Calculated properties

Crystal  Space group  System  Method  Remark  Energy of substitution [eV]
Nb₃S₄  No. 176  Ta-for-Nb substitution (Ta(Nb)), 1/12 substitution  PET-OMat-S (machine-learned potential)  -  0.17
YLa₃Ba₄Te₈  No. 166  Ca-for-Ba substitution (Ca(Ba)) (site 1 of 2), 1/8 substitution  PBEsol  -  0.79
Al₅Fe₂Ti  No. 139  Ga-for-Al substitution (Ga(Al)) (13-fold site), 1/20 substitution  r2SCAN  doubtful: the cells may differ in a second way, such as a distortion that only some of them made, so their differences needn't come from the stated change  0.13
BiIn₄Te₃  No. 139  I-for-Te substitution (I(Te)) (site 1 of 2), 1/12 substitution  HSE06  -  0.14
La2CoPd3Ge4  P4mm  Sr substituting for La (18-fold site), 1 in 8  r2SCAN  -  1.07
Cd₂Sr₃P₄  No. 12  Si-for-P substitution (Si(P)) (8-fold site), 1/16 substitution  LDA  doubtful: it includes the strain energy of another functional's geometry  1.23
Sr2Rh3Sn  R-3m  Ca substituting for Sr, 1 in 8  r2SCAN  -  -0.29
AlRbPH  No. 186  Si-for-P substitution (Si(P)), 1/18 substitution  MACE-MPA-0 (machine-learned potential)  -  1.87
AlRu₂Nb  No. 225  Mo-for-Ru substitution (Mo(Ru)), 1/16 substitution  SevenNet-l3i5 (machine-learned potential)  -  1.30
AlGaBa  No. 129  Hg-for-Ga substitution (Hg(Ga)), 1/8 substitution  PBEsol  -  0.15
Ba₅P₄  No. 64  K-for-Ba substitution (K(Ba)) (14-fold site), 1/20 substitution  HSE06  -  1.72
HfWRuC  P-6m2  Re substituting for W, 1 in 8  HSE06  -  0.42
chalcopyrite CuBS2  -  Zn incorporated on the B sublattice, 1 in every 10 substituted  LDA  doubtful: it includes the strain energy of another functional's geometry  0.13
Cs2Mo3As3  P-6m2  Si substituting for As (site 2 of 2), 1 in 12  SevenNet-0 (machine-learned potential)  -  0.79
Bi₂Pd₄Ca  No. 136  Sr-for-Ca substitution (Sr(Ca)), 1/4 substitution  HSE06  doubtful: it includes the strain energy of another functional's geometry  -0.12
B1 AlN  -  Ag-for-Al substitution (Ag(Al)), 1/27 substitution  PBEsol  -  7.89
β1-Cu3Al  Fm-3m  Au substituting for Al, 1 in 8  HSE06  doubtful  0.73
AcFBrI  -  Cl substituting for F in a sheet, 1 in 9  SOGGA  doubtful: it includes the strain energy of another functional's geometry  3.14
GaCd₂AgS₂Se₂  No. 8  Cl-for-Se substitution (Cl(Se)) (next to 3 Cd and 1 Ga), 1/8 substitution  PBEsol  -  -0.11
ilmenite TiNiO₃  -  Lu-for-Ti substitution (Lu(Ti)), 1/8 substitution  r²SCAN+rVV10  not the ground state  1.41
Pb₂MgSe₃  No. 164  S-for-Se substitution (S(Se)) (site 3 of 4), 1/18 substitution  SOGGA  doubtful: it includes the strain energy of another functional's geometry  -0.05
Hf₃La₂O₉  No. 197  In-for-Hf substitution (In(Hf)), 1/6 substitution  r²SCAN+D3(BJ)-ATM  -  7.97
CdCu₂GeSe₃Te  No. 8  Bi-for-Te substitution (Bi(Te)), 1/4 substitution  r2SCAN  -  1.34
CsK4CuO2Se  P4/mmm  As substituting for O, 1 in 8  r²SCAN+D3(BJ)  -  4.19
Cs3MgH5  I4/mcm  Ag substituting for Mg, 1 in 4  vdW-DF2  doubtful: it includes the strain energy of another functional's geometry  3.26
Mn₂WSi  No. 123  Ga-for-Si substitution (Ga(Si)), 1/8 substitution  r2SCAN  -  0.91
MoNa₃Cl₆  No. 163  vanadium-for-Mo substitution, 1/4 substitution  PBEsol  -  -1.51
PtCs₂H₄  No. 136  Cu-for-Pt substitution (Cu(Pt)), 1/4 substitution  PET-OMat-S+D3(BJ) (machine-learned potential)  -  2.42
CuAg₄Mg₅  No. 123  Zn-for-Ag substitution (Zn(Ag)) (8-fold site), 1/16 substitution  r2SCAN  -  0.24
AlPd  No. 198  Mg-for-Pd substitution (Mg(Pd)), 1/16 substitution  HSE06  doubtful  1.75
PdAl2  Fm-3m  Ti substituting for Al, 1 in 32  PBEsol  doubtful  0.85
SnGe3  Cm  Si substituting for Ge (site 4 of 12), 1 in 36  PBEsol  -  0.13